Calculated properties

YScCu (space group I4mm), neutral Sc vacancy, 27-atom cell
functional: GGA-PBEsol
density of states within about 0.4 eV of the Fermi level: 1.173 states/eV per atom

ordered Ba$_{0.25}$Sr$_{0.75}$O$_{2}$ (space group Fmmm)
functional: HSE06 hybrid DFT
energy of formation: -1.9 eV per atom